First-principles data

gaseous PtBr2(CO)2 (name: dibromodicarbonylplatinum) was studied in CCSD(T)//ωB97X-D3(BJ) (remark: not checked against measurements), where its vertical ionization energy equals 9.61 eV, its adiabatic ionization energy equals 9.24 eV, its vertical electron affinity equals 1.03 eV, its adiabatic electron affinity equals 1.92 eV and its anion vertical detachment energy equals 2.84 eV. Within ωB97M-V//ωB97X-D3(BJ), gaseous Cr(CO)4(NH3) (name: amminetetracarbonylchromium) (remark: not checked against measurements; the double hybrid and the other functionals disagree) is found to have a vertical ionization energy of 7.12 eV. gaseous LaCl2(OtBu) (name: (tert-butoxo)dichlorolanthanum) was studied in CCSD(T)//ωB97X-D3(BJ) (remark: not checked against measurements), where its vertical ionization energy equals 10.03 eV, its adiabatic ionization energy equals 9.21 eV, its vertical electron affinity equals 1.00 eV, its adiabatic electron affinity equals 1.09 eV and its anion vertical detachment energy equals 1.22 eV. gaseous Cu(nacnac)(N2) (name: (N,N'-dimethyl-2,4-pentanediiminato)(dinitrogen)copper) was studied in ωB97M-V//ωB97X-D3(BJ) (remark: not checked against measurements), where its vertical ionization energy equals 6.61 eV and its adiabatic ionization energy equals 6.47 eV. gaseous Sn(Me-amd)2 (name: bis(N,N'-dimethylacetamidinato)tin) was studied in ωB97M-V//ωB97X-D3(BJ) (remark: not checked against measurements), where its vertical ionization energy equals 7.22 eV and its adiabatic ionization energy equals 6.63 eV. gaseous MgCp2(OH2) (name: aquabis(cyclopentadienyl)magnesium) was studied in r²SCAN-D4//ωB97X-D3(BJ) (remark: not checked against measurements), where its vertical ionization energy equals 7.19 eV and its adiabatic ionization energy equals 6.98 eV. gaseous Co(CF3)(CO)4 (name: tetracarbonyl(trifluoromethyl)cobalt) was studied in B2GP-PLYP-D3(BJ)//ωB97X-D3(BJ) (remark: not checked against measurements; the double hybrid and the other functionals disagree), where its vertical ionization energy equals 10.06 eV and its adiabatic ionization energy equals 9.59 eV. Within CCSD(T)//ωB97X-D3(BJ), gaseous S(OH)(OtBu) (name: (tert-butoxo)(hydroxo)sulfur) (remark: not checked against measurements) is found to have a vertical ionization energy of 8.66 eV, an adiabatic ionization energy of 8.05 eV, an adiabatic electron affinity (the anion is rearranged) of 1.29 eV and an anion vertical detachment energy (the anion is rearranged) of 2.13 eV.